Hf5SnN8 [F-43m] / PET-OMat-S (machine-learned potential) / volume 13.4 Å³/atom